| Compound | Symmetry | Case | Functional | Remark | Result |
|---|---|---|---|---|---|
| an interstitial N2 molecule in amorphous In-Ga-Zn oxide (In:Ga:Zn = 3:1:2) | - | at a site beside a void where it rests at charge 0 as an N2 molecule, with N bonded to Zn at 2.48 Å, and N bonded to no metal, Fermi level at the conduction band minimum, against N2 gas | HISS | a learned potential made the glass; not checked against measurements; without dispersion; one site in one model; includes a lasting rearrangement of the glass | formation energy (charge 0) 1.77 eV |
| sapphire (Al2O3) | - | Co interstitial defect (Co_{i}), net spin 0 μB at charge -1 and 1 μB at charge -2 | DD-r²SCAN | a lower electronic state was found; one vibration describes it poorly; such values missed their lab check | Huang Rhys factor (charge -1, from the geometry of charge -2) 89; effective phonon energy (charge -1, along the -1/-2 configuration coordinate) 35 meV; effective phonon energy (charge -2, along the -1/-2 configuration coordinate) 41 meV |
| CaAgBi | P63/mmc | r2SCAN structure | DFT-PBEsol | without dispersion, so weakly bound layers or chains may lie too far apart; its Fermi surface is small, so slight doping could change this greatly | mean Fermi velocity 5.09 ×10⁵ m/s |
| homolytic cleavage of the Ni–H bond in gaseous NiH | - | - | CCSD(T)//ωB97X-D3(BJ) | not checked against measurements | bond dissociation energy at 0 K 2.88 eV |
| gaseous MoOF | - | name: fluorooxomolybdenum | PBE0-D3(BJ)//ωB97X-D3(BJ) | the doublet is spin-contaminated, so the true gap may differ much | electronic energy of the doublet relative to the quartet 0.55 eV |
| B2 InPd | - | r2SCAN structure | PBEsol + Boltzmann transport with a constant relaxation time | the same calculation in r2SCAN missed its lab check on Hall coefficients for a constant mean free path | ordinary weak-field Hall coefficient at 295 K (negative if electron-like) 0.439 ×10⁻¹⁰ m³/C |
| gas-phase ion-pair formation e⁻ + Hf(NMe2)3(OMe) → Hf(NMe2)2(OMe)⁺ + NMe2⁻ + e⁻ | - | - | B2GP-PLYP-D3(BJ)//ωB97X-D3(BJ) | not checked against measurements | thermochemical threshold energy at 0 K 9.08 eV |
| the reaction CCC* → C2* + C* on Si-terminated NiSi2(111) | - | - | rev-vdW-DF2 | not checked against measurements | reaction energy (each species adsorbed separately) 0.93 eV |
| O-site F dopant in a-Ga2O3 | - | at an O site originally bonded to Ga at 1.81 Å, Ga at 1.87 Å, Ga at 1.92 Å | DFT (r2SCAN) | a learned potential made the glass; not checked against measurements; one site in one model; includes a lasting rearrangement of the glass | transition level below conduction band (+1/-1) -0.17 eV |
| amorphous SiBCN with 8% H (modelled as Si28B24N54C8H10) | - | reaction B-C + H2 → B-H + H-C of one molecule with one B-C bond, at one 1.64 Å bond picked for a low transition state, with the attacked B bonded to 1 N and 2 C, and the leaving C to 2 B and 2 Si at angles of 91°, 117° and 121° to the bond | r²SCAN+rVV10 | the glass is a bond-switching model; this glass's gap and easiest reactions may be those of defects | zero-point correction to the energy of the molecule beside the bond before it reacts (relative to the free gas and the empty glass) 0.04 eV; zero-point correction to the reaction energy (from the free gas and the empty glass) 0.29 eV |
| bare Ru(0001) | - | reaction Hf(NMe2)4 → Hf(NMe2)3* + NMe2* (Hf(NMe2)4 = tetrakis(dimethylamido)hafnium) at a full inhibitor layer of CF3COOH (bound by CF3COOH → C2O2F3* + ½ H2; 6.3 per nm²), 1.57 nm² cell, gas at 10 Pa | transition-state theory on optB88-vdW//r²SCAN+rVV10 | not checked against measurements; from a constrained structure, not a true saddle; its electronic state is in doubt; the adsorbed precursor is ionized, so this holds only at about one per cell; the inhibitors move aside, over an unknown barrier; with estimated vibrations | log10 of the rate constant of the reaction from the adsorbed state in s⁻¹ (250 °C) -51.7 |
| Si | - | substitutional vanadium | DD-RSH-CAM | not converged with the cell's size; less sure for a partly filled d or f shell; a charge may not be stable; this method missed its lab check | transition level above valence band (+1/0) 0.00 eV; transition level below conduction band (+1/0) 1.08 eV |
| O vacancy in low-density a-InGaZnO4 (density 5.24 g/cm³) | - | mean over samples | DFT (r2SCAN) | a learned potential made the glass; not checked against measurements | long-range migration barrier from the deepest site (charge +2) 1.60 eV |
| wz-GaN:Sr,Ti with 12.5% Sr and 12.5% Ti as percentages of all cation sites | - | stress-free, one quasi-random Ga36Sr6Ti6N48 cell, single domain | DFT (LDA) | not checked against measurements | piezoelectric constant e33 0.95 C/m²; piezoelectric constant e31 -0.33 C/m²; piezoelectric constant e15 -0.31 C/m²; piezoelectric constant e31,f of a clamped film -0.69 C/m² |
| NiSi growth by thermal ALD (Ni(C5H5)(NO) → SiH4) on NiSi(111) with Ni/Si termination | - | doses: 10 Pa for 2 s then 100 Pa for 10 s, with 5 s purges | a mean-field microkinetic model on rev-vdW-DF2 (worse than guessing on published processes) | this model missed its lab check; the model has no sink for the precursor's carbon, so any that stays limits growth; saturation is unsure, as dense layers rebuild the surface; no growth of NiSi, with solid Si3N4 favoured; that may be false, as this functional puts deposition too far uphill | net Ni growth per cycle (100 °C) 0.00 atoms/nm²; net Si growth per cycle (100 °C) 0.00 atoms/nm² |
| sublimation 1/2 Zn2(C7H12NS2)4(s) → ZnC14H24N2S4(g) (C7H12NS2 has SMILES S=C([S-])N1CCCCCC1) | - | molecular crystal, space group P21/c, 2 formula units per primitive cell | PBE0-D4//rev-vdW-DF2 | the same calculation in rev-vdW-DF2 missed its lab check on differences between like compounds | static sublimation energy (no vibrations) 167.2 kJ/mol; sublimation enthalpy at 298 K (estimated as the static energy minus 2RT) 162.2 kJ/mol |